DFT results

TiMoS5 [Pm, no. 6] / MS2 (remark: doubtful: it includes the strain energy of another functional's geometry) / enthalpy of formation: -0.5 eV/atom
ordered W0.5Mo0.5Si2 [P2, no. 3] / MS2 (remark: doubtful: it includes the strain energy of another functional's geometry) / enthalpy of formation: -0.2 eV/atom
FeCoPtNi [Pm] / DFT (PBEsol) / enthalpy of formation: -0.1 eV/atom
Ni2ZnPb [Fm-3m, no. 225] / DFT (PBEsol) / enthalpy of formation: 0.1 eV/atom